First-principles data

| Crystal | System | Method | Remark | Result |
|---|---|---|---|---|
| clean Ge(001)-(2×1) surface with Si as the topmost atomic layer | reaction SiH4(g) → SiH3* + H* (dissociative adsorption) at the two atoms of one dimer (bare Si and bare Si), 2.56 nm² surface cell | transition-state theory on RPBE//r2SCAN+rVV10 | r2SCAN+rVV10 missed its lab check on barriers | log10(rate/s⁻¹) per free site from the gas at 1 Torr, 300 °C -0.4; log10(rate/s⁻¹) per free site from the gas at 1 Torr, 400 °C 0.1; log10(rate/s⁻¹) per free site from the gas at 1 Torr, 500 °C 0.5 |
| (2×1)-reconstructed Si(100) carrying one H on every dimer atom | etch step (*Si)2SiCl2 + HCl(g) → (*Si)SiCl3 + *SiH (HCl breaking the Si-Si back bond; once the site has reacted with 1 HCl), 1.18 nm² surface cell | transition-state theory on ωB97M-V//r2SCAN+rVV10 | r2SCAN+rVV10 missed its lab check on barriers; a higher saddle may lie on the way; a lower path may exist; other bonds change too | log10(rate/s⁻¹) per free site, from the gas at 1 Torr and 25 °C -27.6; log10(rate/s⁻¹) per free site, from the gas at 1 Torr and 250 °C -14.4; log10(rate/s⁻¹) per free site, from the gas at 1 Torr and 600 °C -7.3; log10 of the surface reaction rate constant in s⁻¹ at 25 °C, from the adsorbed state -20.9 |
| otherwise Cl-covered Ge(001)-2×1 | reaction PH3(g) → PH2* + H* (dissociative adsorption) at the two atoms of one dimer (bare Ge and bare Ge), 2.56 nm² cell | transition-state theory on HSE06-D3(BJ)//r2SCAN+rVV10 with a ωB97M-V cluster correction | r2SCAN+rVV10 missed its lab check on barriers | log10(rate/s⁻¹) per free site from the gas at 1 Torr, 500 °C 2.6; log10 of the surface reaction rate constant in s⁻¹, starting from the adsorbed state, at 300 °C 0.8; log10 of the surface reaction rate constant in s⁻¹, starting from the adsorbed state, at 400 °C 2.5; log10 of the surface reaction rate constant in s⁻¹, starting from the adsorbed state, at 500 °C 3.8 |
| α-cristobalite SiO2(101) with 4.9 single silanols per nm² | reaction O-ZrCl3* + H → O-ZrCl2* + HCl (ligand's removal by a hydrogen atom; following O-H* + ZrCl4 → O-ZrCl3* + HCl; the grafted Zr is bonded to one O and one OH of the surface), 1.63 nm² cell | transition-state theory on rev-vdW-DF2//r2SCAN+rVV10 | not checked against measurements; the products lie above the transition state | log10(r/s⁻¹) per free site from the gas at 1 Torr and 100 °C 4.7; log10(r/s⁻¹) per free site from the gas at 1 Torr and 200 °C 4.9; log10(r/s⁻¹) per free site from the gas at 1 Torr and 300 °C 5.0; log10(r/s⁻¹) per free site from the gas at 1 Torr and 400 °C 5.1 |
| β-Si3N4(0001) with 6.0 NH2 and 6.0 NH per nm² | etch step (*N)2(*NH)Si(OH) + H2O(g) → (*N)2Si(OH)2···*NH2 (H2O adding across the Si-N back bond (to *NH)), 1.50 nm² cell | transition-state theory on HSE06-D3(BJ)//r2SCAN+rVV10 with a ωB97M-V cluster correction | r2SCAN+rVV10 missed its lab check on barriers | log10(r/s⁻¹) for barrier crossing per vacant site from the gas at 1 Torr and 25 °C -25.8; log10(r/s⁻¹) for barrier crossing per vacant site from the gas at 1 Torr and 250 °C -13.9; log10(r/s⁻¹) for barrier crossing per vacant site from the gas at 1 Torr and 600 °C -7.5; log10 k (k in s⁻¹, reaction from the adsorbed state, 25 °C) -23.8; log10 k (k in s⁻¹, reaction from the adsorbed state, 250 °C) -8.6; log10 k (k in s⁻¹, reaction from the adsorbed state, 600 °C) -0.5 |
| otherwise hydrogen-terminated 4H-SiC(000-1) surface with steps one bilayer high | reaction PH3(g) → PH2* + H* (dissociative adsorption; PH2 goes to the Si atom and H to the C atom) at an atom of a step's edge and a top atom bonded to it (bare Si and bare C), 2.62 nm² surface cell | transition-state theory on HSE06-D3(BJ)//r2SCAN+rVV10 | r2SCAN+rVV10 missed its lab check on barriers | log10(rate/s⁻¹) per free site from the gas at 1 Torr, 1100 °C 4.0; log10(rate/s⁻¹) per free site from the gas at 1 Torr, 1350 °C 3.9; log10(rate/s⁻¹) per free site from the gas at 1 Torr, 1600 °C 3.9; log10 of the surface reaction rate constant in s⁻¹, starting from the adsorbed state, at 1100 °C 11.2; log10 of the surface reaction rate constant in s⁻¹, starting from the adsorbed state, at 1350 °C 11.6; log10 of the surface reaction rate constant in s⁻¹, starting from the adsorbed state, at 1600 °C 11.8 |
| clean Si(001)-(2×1) | reaction Si2H6(g) → Si2H5* + H* (dissociative adsorption; Si2H5 goes to the P atom and H to the Si atom) at the two atoms of one dimer (bare Si and bare P), 2.36 nm² surface cell | transition-state theory on r2SCAN+rVV10 | this method missed its lab check on barriers | log10(rate/s⁻¹) per free site from the gas at 1 Torr, 400 °C 1.2; log10(rate/s⁻¹) per free site from the gas at 1 Torr, 600 °C 1.4; log10(rate/s⁻¹) per free site from the gas at 1 Torr, 800 °C 1.5; log10(rate/s⁻¹) per free site from the gas at 1 Torr, 1000 °C 1.6; log10 of the surface reaction rate constant in s⁻¹, starting from the adsorbed state, at 400 °C 7.8; log10 of the surface reaction rate constant in s⁻¹, starting from the adsorbed state, at 600 °C 8.7 |